Calculated properties

HSE06-D3(BJ) on r2SCAN+rVV10 geometries gives a bilayer of GaSe-type Ga2SSe (S-Ga-Ga-Se from the bottom) on H-MoTe2 sliding from AbA BccB to AbA CaaC stacking (sites lettered from the bottom, anions in capitals, strained to a common lattice) (remark: not checked against measurements) a change in the vacuum-to-vacuum electric potential difference, top minus bottom of 47.7 mV and a 2D ferroelectric polarization (half the magnitude of the out-of-plane dipole change per area on switching) of 0.211 pC/m.

HSE06-D3(BJ) on r2SCAN+rVV10 geometries gives a bilayer of GaSe-type Ga2SeTe (Se-Ga-Ga-Te from the bottom) on ZrSe2 sliding from AbC AccA to AbC BaaB stacking (bottom-up stacking notation, uppercase anions, strained into a commensurate 1×1 cell) (remark: not checked against measurements) a change in the vacuum-to-vacuum electric potential difference, top minus bottom of -60.3 mV and a 2D ferroelectric polarization (half the magnitude of the out-of-plane dipole change per area on switching) of 0.267 pC/m.

HSE06-D3(BJ) on r2SCAN+rVV10 geometries gives a bilayer of ZrSSe (S-Zr-Se from the bottom) on PtSe2 sliding from AbC AcB to AbC BaC stacking (sites lettered from the bottom, anions in capitals, strained to a common lattice) (remark: not checked against measurements) a change in the vacuum-to-vacuum electric potential difference, top minus bottom of -79.2 mV and a 2D ferroelectric polarization (half the magnitude of the out-of-plane dipole change per area on switching) of 0.351 pC/m.